Calculated properties

When MoW2Ta2 (space group I4mm) (uniaxial strain ε = +1% along [100]) is calculated with r2SCAN (remark: without LO-TO splitting), the top optical phonon is 248 cm-1.